When neutral H_i in cubic Nb1 O1 (No. 221) (24-atom cell) is calculated with PBEsol, the electronic DOS in a window of about ±0.4 eV centered on the Fermi energy is 0.370 states/eV per atom. When neutral vanadium on the Si site in A15 V3Si (No. 223) (32-atom cell) is calculated with r²SCAN, the electronic DOS in a window of about ±0.4 eV centered on the Fermi energy is 1.103 states/eV per atom.